Calculated properties

According to transition-state theory with Eckart tunneling on CCSD(T)//ωB97X-D3(BJ), gas-phase silyl group transfer between Zn(C2H5)2 and Si2H6 producing Zn(C2H5)(SiH3) and SiH3CH2CH3 (remark: not checked against measurements; its basis overbinds saddles with such heavy atoms, so the barrier is probably too low) has a log10 of the rate constant in cm³ molecule⁻¹ s⁻¹ (100 °C, high-pressure limit) of -34.8, a log10 of the rate constant in cm³ molecule⁻¹ s⁻¹ (200 °C, high-pressure limit) of -30.6, a log10 of the rate constant in cm³ molecule⁻¹ s⁻¹ (300 °C, high-pressure limit) of -27.9 and a log10 of the rate constant in cm³ molecule⁻¹ s⁻¹ (400 °C, high-pressure limit) of -25.9.
According to transition-state theory with Eckart tunneling on PBE0-D3(BJ)//ωB97X-D3(BJ), the gas-phase reaction MoF6 + cyclo[NHSiH2NHSiH2] → Mo(NHSiH2NHSiH2F)F5 (second reactant: a molecular model of a silazane ring of two Si; surface modeled: silicon nitride) (remark: not checked against measurements; a structure keeps a stray imaginary mode; overstated, as the saddle lies below the reactants) has a log10 of the rate constant in cm³ molecule⁻¹ s⁻¹ (100 °C, high-pressure limit) of -14.0, a log10 of the rate constant in cm³ molecule⁻¹ s⁻¹ (200 °C, high-pressure limit) of -14.3, a log10 of the rate constant in cm³ molecule⁻¹ s⁻¹ (300 °C, high-pressure limit) of -14.4 and a log10 of the rate constant in cm³ molecule⁻¹ s⁻¹ (400 °C, high-pressure limit) of -14.5.
At the transition-state theory with Eckart tunneling on PBE0-D3(BJ)//ωB97X-D3(BJ) level, gas-phase silyl group transfer between Al(CH3)2Cl and SiH2Cl2 producing Al(SiHCl2)(CH3)Cl and CH4 (remark: not checked against measurements) shows a log10 of the rate constant in cm³ molecule⁻¹ s⁻¹ (100 °C, high-pressure limit) of -30.4, a log10 of the rate constant in cm³ molecule⁻¹ s⁻¹ (200 °C, high-pressure limit) of -27.2, a log10 of the rate constant in cm³ molecule⁻¹ s⁻¹ (300 °C, high-pressure limit) of -25.0 and a log10 of the rate constant in cm³ molecule⁻¹ s⁻¹ (400 °C, high-pressure limit) of -23.4.
According to transition-state theory with Eckart tunneling on r2SCAN-D4//ωB97X-D3(BJ), gas-phase protolytic ligand exchange between TaF5 and (CH3)3CNH2 forming Ta((CH3)3CNH)F4 and HF (remark: the same calculation in ωB97M-V missed its lab check on rates; the pair may be trapped as a complex) has a log10 of the rate constant in cm³ molecule⁻¹ s⁻¹ (100 °C, high-pressure limit) of -20.7, a log10 of the rate constant in cm³ molecule⁻¹ s⁻¹ (200 °C, high-pressure limit) of -19.4, a log10 of the rate constant in cm³ molecule⁻¹ s⁻¹ (300 °C, high-pressure limit) of -18.4 and a log10 of the rate constant in cm³ molecule⁻¹ s⁻¹ (400 °C, high-pressure limit) of -17.7.
According to transition-state theory with Eckart tunneling on ωB97M-V//ωB97X-D3(BJ), the gas-phase reaction CH3CH2OH + Si(CH3)(OSiH3)3 → CH4 + Si(OSiH3)3(OCH2CH3) (second reactant: a molecular model of a methyl; surface modeled: a low-k organosilicate) (remark: not checked against measurements) has a log10 of the rate constant in cm³ molecule⁻¹ s⁻¹ (100 °C, high-pressure limit) of -38.6, a log10 of the rate constant in cm³ molecule⁻¹ s⁻¹ (200 °C, high-pressure limit) of -33.9, a log10 of the rate constant in cm³ molecule⁻¹ s⁻¹ (300 °C, high-pressure limit) of -30.7 and a log10 of the rate constant in cm³ molecule⁻¹ s⁻¹ (400 °C, high-pressure limit) of -28.5.
At the transition-state theory with Eckart tunneling on CCSD(T)//ωB97X-D3(BJ) level, gas-phase silyl group transfer between BCl3 and Si2Cl6 producing BCl2SiCl3 and SiCl4 (remark: not checked against measurements) shows a log10 of the rate constant in cm³ molecule⁻¹ s⁻¹ (100 °C, high-pressure limit) of -51.9, a log10 of the rate constant in cm³ molecule⁻¹ s⁻¹ (200 °C, high-pressure limit) of -44.2, a log10 of the rate constant in cm³ molecule⁻¹ s⁻¹ (300 °C, high-pressure limit) of -39.1 and a log10 of the rate constant in cm³ molecule⁻¹ s⁻¹ (400 °C, high-pressure limit) of -35.5.
According to transition-state theory with Eckart tunneling on r2SCAN-D4//ωB97X-D3(BJ), the gas-phase reaction MoH2Cp2 + Si(OH)2(OSiH3)2 → MoH(OSi(OH)(OSiH3)2)Cp2 + H2 (second reactant: a molecular model of a geminal silanol; surface modeled: silica) (remark: not checked against measurements) has a log10 of the rate constant in cm³ molecule⁻¹ s⁻¹ (100 °C, high-pressure limit) of -36.6, a log10 of the rate constant in cm³ molecule⁻¹ s⁻¹ (200 °C, high-pressure limit) of -32.3, a log10 of the rate constant in cm³ molecule⁻¹ s⁻¹ (300 °C, high-pressure limit) of -29.5 and a log10 of the rate constant in cm³ molecule⁻¹ s⁻¹ (400 °C, high-pressure limit) of -27.5.
At the transition-state theory with Eckart tunneling on r2SCAN-D4//ωB97X-D3(BJ) level, the gas-phase ligand-exchange reaction MoO2Br2 + SiH(CH3)3 → MoH(O)2Br + SiBr(CH3)3 (remark: not checked against measurements) shows a log10 of the rate constant in cm³ molecule⁻¹ s⁻¹ (100 °C, high-pressure limit) of -26.6, a log10 of the rate constant in cm³ molecule⁻¹ s⁻¹ (200 °C, high-pressure limit) of -24.2, a log10 of the rate constant in cm³ molecule⁻¹ s⁻¹ (300 °C, high-pressure limit) of -22.6 and a log10 of the rate constant in cm³ molecule⁻¹ s⁻¹ (400 °C, high-pressure limit) of -21.4.
At the transition-state theory with Eckart tunneling on r2SCAN-D4//ωB97X-D3(BJ) level, the gas-phase protolysis MoH2Cp2 + N2H4 → MoH2(NH2NH)Cp + CpH (remark: the same calculation in ωB97M-V missed its lab check on rates) shows a log10 of the rate constant in cm³ molecule⁻¹ s⁻¹ (100 °C, high-pressure limit) of -33.4, a log10 of the rate constant in cm³ molecule⁻¹ s⁻¹ (200 °C, high-pressure limit) of -29.4, a log10 of the rate constant in cm³ molecule⁻¹ s⁻¹ (300 °C, high-pressure limit) of -26.7 and a log10 of the rate constant in cm³ molecule⁻¹ s⁻¹ (400 °C, high-pressure limit) of -24.8.
According to transition-state theory with Eckart tunneling on PBE0-D3(BJ)//ωB97X-D3(BJ), the gas-phase ligand-exchange reaction PtF6 + AlCl3 → PtClF5 + AlCl2F (remark: not checked against measurements; in ωB97M-V at 300 °C it's limited by collisions, so only an upper bound; overstated, as the saddle lies below the reactants; the pair may be trapped as a complex; strong spin-orbit coupling is left out) has a log10 of the rate constant in cm³ molecule⁻¹ s⁻¹ (100 °C, high-pressure limit) of -9.6, a log10 of the rate constant in cm³ molecule⁻¹ s⁻¹ (200 °C, high-pressure limit) of -9.6, a log10 of the rate constant in cm³ molecule⁻¹ s⁻¹ (300 °C, high-pressure limit) of -9.5 and a log10 of the rate constant in cm³ molecule⁻¹ s⁻¹ (400 °C, high-pressure limit) of -9.5.
According to transition-state theory with Eckart tunneling on r2SCAN-D4//ωB97X-D3(BJ) (ωB97X-V for some structures), the gas-phase oxidative addition Mo(CO)5 + SiH2Cl2 → MoH(SiHCl2)(CO)5 (remark: the same calculation in ωB97M-V missed its lab check on rates; in ωB97M-V at 300 °C it's limited by collisions, so only an upper bound; overstated, as the saddle lies below the reactants; may be far slower at low pressure; another path may be far faster) has a log10 of the rate constant in cm³ molecule⁻¹ s⁻¹ (100 °C, high-pressure limit) of -9.6, a log10 of the rate constant in cm³ molecule⁻¹ s⁻¹ (200 °C, high-pressure limit) of -9.6, a log10 of the rate constant in cm³ molecule⁻¹ s⁻¹ (300 °C, high-pressure limit) of -9.8 and a log10 of the rate constant in cm³ molecule⁻¹ s⁻¹ (400 °C, high-pressure limit) of -10.3.
According to transition-state theory with Eckart tunneling on PW6B95-D3(BJ)//ωB97X-D3(BJ), the gas-phase reaction Mo(MeCp)(CO)(NO) + HOSiH2OSiH2OH → MoH(OSiH2OSiH2OH)(MeCp)(CO)(NO) (second reactant: a molecular model of a pair of neighbouring silanols; surface modeled: silica) (remark: not checked against measurements; a proton relay through the neighboring OH wasn't searched, and can be far lower; overstated, as the saddle lies below the reactants) has a log10 of the rate constant in cm³ molecule⁻¹ s⁻¹ (100 °C, high-pressure limit) of -11.9, a log10 of the rate constant in cm³ molecule⁻¹ s⁻¹ (200 °C, high-pressure limit) of -13.0, a log10 of the rate constant in cm³ molecule⁻¹ s⁻¹ (300 °C, high-pressure limit) of -13.7 and a log10 of the rate constant in cm³ molecule⁻¹ s⁻¹ (400 °C, high-pressure limit) of -14.2.
At the transition-state theory with Eckart tunneling on PW6B95-D3(BJ)//ωB97X-D3(BJ) level, the gas-phase ligand exchange MoH2Cp2 + SiH3N(CH3)2 → MoH(N(CH3)2)Cp2 + SiH4 (remark: not checked against measurements; part of the path wasn't followed, so the barrier may be higher) shows a log10 of the rate constant in cm³ molecule⁻¹ s⁻¹ (100 °C, high-pressure limit) of -47.2, a log10 of the rate constant in cm³ molecule⁻¹ s⁻¹ (200 °C, high-pressure limit) of -40.7, a log10 of the rate constant in cm³ molecule⁻¹ s⁻¹ (300 °C, high-pressure limit) of -36.4 and a log10 of the rate constant in cm³ molecule⁻¹ s⁻¹ (400 °C, high-pressure limit) of -33.3.
At the transition-state theory with Eckart tunneling on PBE0-D3(BJ)//ωB97X-D3(BJ) level, the gas-phase reaction C6H5NH2 + Si(NH2)(OSiH3)3 → NH3 + Si(OSiH3)3(NHC6H5) (second reactant: a molecular model of an amino group on oxide; surface modeled: silicon oxynitride) (remark: not checked against measurements) shows a log10 of the rate constant in cm³ molecule⁻¹ s⁻¹ (100 °C, high-pressure limit) of -32.0, a log10 of the rate constant in cm³ molecule⁻¹ s⁻¹ (200 °C, high-pressure limit) of -29.1, a log10 of the rate constant in cm³ molecule⁻¹ s⁻¹ (300 °C, high-pressure limit) of -27.2 and a log10 of the rate constant in cm³ molecule⁻¹ s⁻¹ (400 °C, high-pressure limit) of -25.8.
According to transition-state theory with Eckart tunneling on r2SCAN-D4//ωB97X-D3(BJ), the gas-phase reaction between AlCl3 and SiCl3 yielding AlCl2 and SiCl4 by abstraction has a log10 of the rate constant in cm³ molecule⁻¹ s⁻¹ (100 °C, high-pressure limit) of -19.7, a log10 of the rate constant in cm³ molecule⁻¹ s⁻¹ (200 °C, high-pressure limit) of -18.7, a log10 of the rate constant in cm³ molecule⁻¹ s⁻¹ (300 °C, high-pressure limit) of -18.1 and a log10 of the rate constant in cm³ molecule⁻¹ s⁻¹ (400 °C, high-pressure limit) of -17.6.
At the transition-state theory with Eckart tunneling on PBE0-D3(BJ)//ωB97X-D3(BJ) level, the gas-phase reaction MoOF4 + Si(NH2)(OSiH3)3 → MoO(NH2)F3 + SiF(OSiH3)3 (second reactant: a molecular model of an amino group on oxide; surface modeled: silicon oxynitride) (remark: not checked against measurements; overstated, as the saddle lies below the reactants) shows a log10 of the rate constant in cm³ molecule⁻¹ s⁻¹ (100 °C, high-pressure limit) of -16.6, a log10 of the rate constant in cm³ molecule⁻¹ s⁻¹ (200 °C, high-pressure limit) of -16.8, a log10 of the rate constant in cm³ molecule⁻¹ s⁻¹ (300 °C, high-pressure limit) of -16.9 and a log10 of the rate constant in cm³ molecule⁻¹ s⁻¹ (400 °C, high-pressure limit) of -16.9.